| Compound | Space group | lab value | Theory | Result |
|---|---|---|---|---|
| Cs3Sn2I2Cl5 | I4/mmm, no. 139 | - | r2SCAN+rVV10 shifted to the HSE06 gap | ordinary refractive index at 589 nm 2.29; refractive index n_c at 589 nm 2.35 |
| Tl3PaV2S6 | C2/m, no. 12 | - | r2SCAN shifted to the HSE06 gap | principal refractive index at 589 nm (axis nearly normal to the ab plane) 3.07; n (λ = 589 nm, E at 6° to a) 3.43; refractive index n along [010] at λ = 589 nm 3.51 |
| Na2LiAsS4 | I-42m, no. 121 | - | r2SCAN shifted to the HSE06 gap | ordinary refractive index at 589 nm 2.23; refractive index n_c at 589 nm 2.33 |
| Cu2V2O7 | C2/m, no. 12 | Cu2V2O7 (β, C2/c): refractive index = 2.055 (at 589 nm) | r2SCAN shifted to the HSE06 gap | n (λ = 589 nm, E at 14° to a) 1.96; principal index of refraction at λ = 589 nm with vibration direction 38° from c 2.33; refractive index n along [010] at λ = 589 nm 2.36 |
| Tl4La3YS8 | R-3m, no. 166 | - | r2SCAN+rVV10 shifted to the HSE06 gap | ordinary refractive index at 589 nm 2.72; refractive index n_c at 589 nm 2.76 |
| CmAlH6 | R-3m, no. 166 | - | r2SCAN shifted to the HSE06 gap | ordinary refractive index at 589 nm 2.64; refractive index n_c at 589 nm 2.60 |
| C22H16F6O2S2 | P-1, no. 2 | - | r2SCAN+rVV10 shifted to the HSE06 gap | principal index of refraction at λ = 589 nm with vibration direction 34° from c 1.59; n (λ = 589 nm, E at 45° to a) 1.85; n(589 nm) at 28° from the b axis 2.21 |
| GaPSe4 | C2/c, no. 15 | - | r2SCAN+rVV10 shifted to the HSE06 gap | refractive index at 589 nm normal to the ab plane 2.49; refractive index at 589 nm for light polarized along a 2.51; refractive index n along [010] at λ = 589 nm 2.82 |
| RaFeRuO6 | P312 | - | r2SCAN+U shifted to the HSE06 gap | ordinary refractive index at 589 nm 3.12; refractive index n_c at 589 nm 2.54 |
| CuInI3Br | P1, no. 1 | - | r2SCAN+rVV10 shifted to the HSE06 gap | principal index of refraction at λ = 589 nm with vibration direction 41° from c 2.24; n(589 nm) at 45° from the b axis 2.32; principal index of refraction at λ = 589 nm with vibration direction 49° from c 2.35 |
| Li2MgSnS4 | I-4, no. 82 | - | r2SCAN shifted to the HSE06 gap | ordinary refractive index at 589 nm 2.16; refractive index n_c at 589 nm 2.18 |
| CoSCl | Pmmn | - | r2SCAN+rVV10 shifted to the HSE06 gap | refractive index at 589 nm for light polarized along a 3.32; refractive index n along [010] at λ = 589 nm 3.21; refractive index n_c at 589 nm 2.83 |
| Cu2BeGeS4 | I-42m, no. 121 | - | r2SCAN shifted to the HSE06 gap | ordinary refractive index at 589 nm 2.87; refractive index n_c at 589 nm 3.11 |
| KPrTe4 | P4/nbm, no. 125 | - | r2SCAN+rVV10 shifted to the HSE06 gap | ordinary refractive index at 589 nm 4.68; refractive index n_c at 589 nm 2.71 |
| RaTa2V2O11 | R-3m, no. 166 | - | r2SCAN shifted to the HSE06 gap | ordinary refractive index at 589 nm 2.05; refractive index n_c at 589 nm 2.06 |
| MnFe2I8 | C2/m, no. 12 | - | r2SCAN+U+rVV10 shifted to the HSE06 gap | refractive index n along [010] at λ = 589 nm 2.55; n (λ = 589 nm, E at 32° to a) 2.96; principal index of refraction at λ = 589 nm with vibration direction 30° from c 3.02 |
| Ca2AgRuO6 | R3, no. 146 | - | r2SCAN shifted to the HSE06 gap | ordinary refractive index at 589 nm 1.64; refractive index n_c at 589 nm 1.11 |
| C12H10Br4Hg2N4 | P-1 | - | r2SCAN+rVV10 shifted to the HSE06 gap | n (λ = 589 nm, E at 21° to a) 1.83; n(589 nm) at 43° from the b axis 2.05; principal index of refraction at λ = 589 nm with vibration direction 45° from c 2.50 |
| K2Na4BiSb | P-6m2 | - | r2SCAN shifted to the HSE06 gap+SOC | ordinary refractive index at 589 nm 3.07; refractive index n_c at 589 nm 3.60 |
| Rb3PuF6 | P21/c | - | r2SCAN shifted to the HSE06 gap | principal index of refraction at λ = 589 nm with vibration direction 12° from c 1.44; refractive index n along [010] at λ = 589 nm 1.45; n (λ = 589 nm, E at 23° to a) 1.45 |
| Ga(SeH)Se | Pna21 | - | r2SCAN shifted to the HSE06 gap | refractive index at 589 nm for light polarized along a 2.49; refractive index n along [010] at λ = 589 nm 2.47; refractive index n_c at 589 nm 2.48 |
| BiCdO2Cl | P21/m, no. 11 | - | r2SCAN+rVV10 shifted to the HSE06 gap | n (λ = 589 nm, E at 23° to a) 2.11; refractive index n along [010] at λ = 589 nm 2.17; principal index of refraction at λ = 589 nm with vibration direction 11° from c 2.19 |
| IrF4 | P212121, no. 19 | - | r2SCAN shifted to the HSE06 gap | refractive index at 589 nm for light polarized along a 2.54; refractive index n along [010] at λ = 589 nm 2.38; refractive index n_c at 589 nm 2.75 |
| C19H15F3N2 | P-1, no. 2 | - | r2SCAN+rVV10 shifted to the HSE06 gap | n (λ = 589 nm, E at 54° to a) 1.77; n (λ = 589 nm, E at 42° to a) 1.79; principal index of refraction at λ = 589 nm with vibration direction 31° from c 1.97 |